Simulation summary

r²SCAN on HSE06 geometries predicts that the complex formed by an interstitial H atom and an interstitial C atom in silicon (charge 0, spin 1/2, about C1 symmetry, nucleus: Si with 1 C at 1.91 Å and 3 Si at 2.32 to 2.44 Å, 2.77 Å from the atom with the most spin) has a net spin on the atom (in its Voronoi cell) of 0.018 electrons.